First-principles data

PET-OMat-S (machine-learned potential) run on Mn3Fe6Ni4Pt2 (P-1) (remark: without LO-TO splitting) finished: top optical phonon = 256 cm⁻¹
PBEsol run on PdNi₃ (C2/m), FM ordering finished: lattice constant a = 8.363 Å, lattice constant b = 2.574 Å, lattice constant c = 4.377 Å, density = 10.14 g/cm³, mean distance to the nearest neighbour = 2.481 Å, β of the conventional cell = 100.9 °
PET-OMAD-S (machine-learned potential) run on La₃Zr₃Pd₈ (R3) finished: bulk modulus = 94 GPa
PBEsol run on CdHgSSe (Ima2), (001) plane strained biaxially by +3% finished: energy relative to the unstrained cell = 5.646 meV/atom, mean in-plane stress, positive in tension = 1.149 GPa
v2-sregTM run on Sr₂AgAuBi₂ (P4̄m2), +2% [100] uniaxial strain, lateral dimensions fixed finished: density of states within about 0.2 eV of the Fermi level = 0.089 states/eV per atom
PBEsol run on ZnIn2GeO6 (R3), -0.8% uniaxial strain along [0001] finished: volume = 11.1 Å³ per atom
PBEsol run on Ge₃Si₂ (Imma) finished: volume = 21.6 Å³ per atom
r²SCAN run on Sc₂TeS (R3m), (101̄0) plane strained biaxially by +1% finished: volume = 21.5 Å³ per atom